Simulation summary

PET-MAD-S 1.6 (machine-learned potential) predicts that GaSb (Cmcm) has a bulk modulus of 37 GPa. Experiment gives GaSb (zincblende, F-43m) a bulk modulus of 58 GPa (low-temperature limit).
r²SCAN predicts that Ba3CoC4 (C2/m) has a bulk modulus of 46 GPa.
MACE-MPA-0 (machine-learned potential) predicts that Pd2BiTe (P-6m2) has a bulk modulus of 82 GPa.
GGA-PBEsol gives Ba4SbTe2I (I4/mmm) a bulk modulus of 28 GPa.
MACE-MPA-0 (machine-learned potential) predicts that Ti3Cu5 (Cmmm) has a bulk modulus of 127 GPa.
GGA-PBEsol gives Mg2Cd3S3Te2 (R3m) a bulk modulus of 48 GPa.
PET-MAD-S 1.6+D3(BJ) (machine-learned potential) gives La2Se2HF (P-6m2) a bulk modulus of 77 GPa.
rev-vdW-DF2 gives PtSe2O8 (C2/m) a bulk modulus of 21 GPa.
SevenNet-l3i5 (machine-learned potential) predicts that ZrMnPt2 (Pmmm) (remark: not the ground state) has a bulk modulus of 182 GPa.
MACE-MPA-0 (machine-learned potential) gives HfNb2P (Cmcm) a bulk modulus of 183 GPa.
HSEsol predicts that L21 Co2FeGa has a bulk modulus of 138 GPa.
r²SCAN gives Cu4Ru2NiAl9 (P4mm) a bulk modulus of 148 GPa.
r²SCAN predicts that V3MoC4 (I4/mmm) has a bulk modulus of 329 GPa.
GGA-PBEsol predicts that ordered W0.5Mo0.5Co4Al (P3m1) has a bulk modulus of 251 GPa.
MACE-MPA-0 (machine-learned potential) gives Mg3ZnSe3Te (Pmm2) (on the lattice of Cd3ZnSe3Te) a bulk modulus of 32 GPa.
MACE-MPA-0 (machine-learned potential) gives Hf2TlN (R3m) a bulk modulus of 130 GPa.